DFT results

When the lanthanum-hydrogen pair (La_{Hf}–H_{i}) in monoclinic hafnium oxide (spin magnetic moments of 1 and 0 μB in charge states -1 and -2, respectively, metastable in charge state -1) is calculated with r2SCAN (remark: one charge is never the lowest (negative U); such energies were too low in their lab check), the vertical emission energy if radiative (electron capture at charge -1) is 0.82 eV and the vertical photoionization energy (electron release from charge -2) is 4.15 eV.
We ran r2SCAN on a suspended 0.79 nm diameter [110]-oriented nanowire of Mo (molybdenum) (Im-3m) (14 atoms in one repeat length) (remark: magnetic here, unlike the bulk, perhaps spuriously) and found that its largest atomic magnetic moment is 0.31 μB, its lowest atomic magnetic moment (negative if opposed to the largest) is -0.04 μB and its net sum of the atomic magnetic moments (per 14-atom cell) is 2.28 μB.
We ran HSE06 + transition-state theory with r2SCAN prefactors on hydrogen interstitial in low-density a-InGaZnO4 with a density of 5.24 g cm⁻³ (168-atom model no. 4) (remark: a learned potential made the glass; the activation energy is too high, to judge by measurements) and found that its log10 of the defect's diffusivity in cm²/s (charge +1, at 100 °C) is -18.8, its log10 of the defect's diffusivity in cm²/s (charge +1, at 200 °C) is -15.4, its log10 of the defect's diffusivity in cm²/s (charge +1, at 300 °C) is -13.1 and its log10 of the defect's diffusivity in cm²/s (charge +1, at 400 °C) is -11.6.
We ran r2SCAN+rVV10 on the reaction La(OCH3)* + F* + CH3OH(g) → La(OCH3)2* + HF(g) at a top La atom (originally bonded to 9 F) on LaF3(0001) (1.33 nm² cell) (remark: not checked against measurements) and found that its reaction energy of the ligand's uptake is 0.53 eV.
We ran r2SCAN with HSE06 band edges on Sr on Si's site in 4H-SiC (P63mc) (on the 2a site with 4 C neighbours at a mean 1.88 Å) and found that its zero phonon line (electron capture at charge 0) is 1.70 eV, its relaxation energy (electron capture at charge 0) is 0.33 eV, its mean phonon energy (electron capture at charge 0) is 71 meV, its lower bound on the Huang Rhys factor (electron capture at charge 0) is 4.7, its classical barrier to nonradiative capture (electron capture at charge 0) is 1.43 eV and its emission width at 300 K (electron capture at charge 0) is 0.38 eV.
We ran HSE06 on r2SCAN geometries on an O atom (bonded to 2 In and 2 Zn at 1.91 to 2.26 Å) in In-Ga-Zn oxide (amorphous, 5:1:6 metal atomic ratio) (sample 2, generated by quenching, no defect introduced) (remark: such values missed their lab check; a learned potential made the glass) and found that its quadrupole coupling C_Q of ¹⁷O is 3.19 MHz.
We ran r2SCAN on r2SCAN+rVV10 geometries on the reaction Si-H + HF → Si-F + H2 of one molecule with one Si-H bond in hydrogenated amorphous silicon carbonitride (a-SiCN:H, 39 at.% H, Si36N22C28H54 cell) (bond with min. ETS among those tested) (remark: barely checked against measurements; the glass is a bond-switching model; probably about 0.2 eV too low, to judge by coupled cluster on molecules) and found that its activation barrier (from the molecule's lowest state beside the bond) is 0.95 eV.
When the CsCl-type IrAl(110) / about 10 Å of melt-quenched TiN / CsCl-type IrAl(110) junction (the lowest in energy of 3 small samples, listed from the bottom up, close-packed rows parallel) is calculated with PBEsol (remark: the same calculation in r2SCAN missed its lab check; a learned potential made the glass), the rigid work of separation (at the weakest rigid cut) is 3.44 J/m², the relaxed work of separation (at the weakest rigid cut) is 2.79 J/m², the rigid work of separation (between the lower IrAl and the TiN) is 4.17 J/m² and the rigid work of separation (between the TiN and the upper IrAl) is 3.44 J/m².
When an O atom (in C2H6InO3; bonded to 2 O) of the adsorbed product of the step O-InMe2* + O3 → O-InMe(CH2-OOOH)* (earlier: InMe3 binds at O-H and loses Me as CH4) on α-cristobalite SiO2(101) slab with single (Q3) silanols at a coverage of 4.9 nm⁻² (coverage 0.61 × 10¹⁴ cm⁻²) is calculated with r2SCAN ΔSCF on r2SCAN+rVV10 geometries (remark: its lab check passed, but had no case like this; the product may have lower forms), the initial-state part of the O 1s shift (relative to the substrate's own line) is 3.08 eV.
When thermal ALD of Rh on Rh(111) from [RhCl(CO)2]2, then chd (doses: 10 Pa for 2 s then 100 Pa for 10 s, with 5 s purges, chd: 1,3-cyclohexadiene) is calculated with a mean-field microkinetic model on rev-vdW-DF2 (worse than guessing on published processes) (remark: this model missed its lab check; the model has no sink for the precursor's carbon, so any that stays limits growth; no sign that the precursor is stable; rests on which adsorbates are assumed to crowd each other; the film may be impure), the highest temperature of the ALD window (scanned from 50 to 400 °C) is 125 °C.
We ran transition-state theory on r2SCAN+rVV10 on the reaction Hf-O + HCl → Hf-Cl + H-O of one molecule with one Hf-O bond in amorphous-phase HfSiO4 (one representative bond of length 2.16 Å between the attacked Hf (bound to 7 O) and the departing O (bound to 1 Si and 2 Hf, at 91° and 137° to the bond)) (remark: not checked against measurements; a learned potential made the glass; rough, as the saddle's unstable mode wasn't resolved; the attacked bond doesn't fully break; no tunnelling or back reaction) and found that its log10 of the prefactor in s⁻¹ (including the zero-point term, 25 °C) is 12.7, its log10 of the prefactor in s⁻¹ (including the zero-point term, 400 °C) is 12.3 and its log10 of the prefactor in s⁻¹ (including the zero-point term, 900 °C) is 12.2.
When gaseous CoCl2(OMe2)⁺ (quintet, cation of: dichloro(dimethyl ether)cobalt) is calculated with B2GP-PLYP-D3(BJ)//ωB97X-D3(BJ) (remark: the triplet is spin-contaminated, so the true gap may differ much), the electronic energy of the triplet relative to the quintet is 0.61 eV.
We ran DD-r2SCAN on a ruthenium interstitial (Ru_{i}) in silicon-I (ground-state configuration in each charge state) (remark: the spin is unsure) and found that its relaxation volume (charge +1, Fermi level at the valence band top) is 2.4 Å³, its relaxation volume (charge +1, Fermi level at the conduction band bottom) is -0.4 Å³, its slope of the formation energy with tensile biaxial strain in the (001) plane (charge +1, Fermi level at the valence band top, minimum over orientations) is -38 meV/%, its slope of the formation energy with tensile biaxial strain in the (001) plane (charge +1, Fermi level at the valence band top, maximum over orientations) is 21 meV/%, its slope of the formation energy with tensile strain under uniaxial stress along [110] (charge +1, Fermi level at the valence band top, minimum over orientations) is -18 meV/% and its slope of the formation energy with tensile strain under uniaxial stress along [110] (charge +1, Fermi level at the valence band top, maximum over orientations) is 10 meV/%.
When the aqueous cleavage of the Si-O bond of Si(OH)2-O in the ring Si(OH)2O(SiH2O)4 (a cluster model of SiO2) by acid hydrolysis with H3O⁺ (3 extra explicit H2O, [etchant] = 1 M, associative pathway) is calculated with ωB97M-V/SMD//B3LYP-D4 (remark: this method missed its lab check; probably too high, as the hydronium must stay beside the bond), the Gibbs energy of the reactant complex relative to the separated reactants (25 °C) is 28.3 kJ/mol, the Gibbs energy of the first transition state relative to the separated reactants (Si-O forms, 25 °C) is 76.4 kJ/mol, the Gibbs energy of the first intermediate relative to the separated reactants (adduct, 25 °C) is 76.0 kJ/mol, the Gibbs energy of the second transition state relative to the separated reactants (H transfer, 25 °C) is 86.2 kJ/mol, the Gibbs energy of the second intermediate relative to the separated reactants (adduct, 25 °C) is 83.0 kJ/mol and the Gibbs energy of the third transition state relative to the separated reactants (Si-O breaks and 2 H transfers, 25 °C) is 87.4 kJ/mol.
When the splitting of a free TaCl3(NH2) molecule into neutral TaCl2(NH2) and Cl fragments is calculated with CCSD(T)//ωB97X-D3(BJ) (remark: not checked against measurements; a ground state's spin is unsure), the bond dissociation energy at 0 K is 4.40 eV.
When the gas-phase EI fragmentation CrO2(OH) + e⁻ → [CrO(OH)]⁺ + O + 2e⁻ is calculated with r2SCAN-D4//ωB97X-D3(BJ) (remark: not checked against measurements; the double hybrid and the other functionals disagree), the thermochemical threshold energy at 0 K is 13.98 eV.